Simulation summary

At the r2SCAN level, Zn at the Σ19(331)[1-10] STGB in fcc Cu (solute on the Cu site 1.8 Å away from the interface plane, boundary area of 1.11 nm² per solute atom) (remark: this method missed its lab check) shows a dopant or impurity segregation energy, bulk Cu substitutional site as zero (negative if trapped) of -0.03 eV.
At the r2SCAN level, Cl segregant at the coincidence interface between Cu(111) and β-Si3N4(0001) (most stable interstitial site that displaces no host atom, one solute atom per 0.50 nm², matched at 9:1 surface cells, rotated by 0°, Si3N4 strained by -0.3% and -0.3%) (remark: not checked against measurements; an idealized interface, with no sites tried inside the Si3N4) shows a dopant or impurity segregation energy, bulk Cu substitutional site as zero (negative if trapped) of -0.55 eV.
According to r2SCAN, Y segregant at the N-terminated Cu(111)/TiN(111) coincidence interface (substituting on the most open Cu site, one solute atom per 0.66 nm², matched at 4:3 surface cells, rotated by 30°, TiN strained by -2.4% and -2.4%) (remark: not checked against measurements; an idealized interface, with no sites tried inside the TiN; may depend strongly on the coverage; the two sides sheared, so it depends on the coverage) has a dopant or impurity segregation energy, bulk Cu substitutional site as zero (negative if trapped) of 0.11 eV.